Computed values

| formula | system | functional | remark | net GPC (Ru, 200 °C) [atoms/nm²] |
|---|---|---|---|---|
| ruthenium thermal ALD on the Ru(0001) surface by alternating RuCl4 and Si2H6 pulses | doses: 10 Pa for 2 s then 100 Pa for 10 s, with 5 s purges | a mean-field microkinetic model on rev-vdW-DF2 (worse than guessing on published processes) | this model missed its lab check; some by-products' volatility is assumed; by-products leave only because the model's crowding weakens their binding; self-limited growth, with solid RuSi favoured | 7.7 |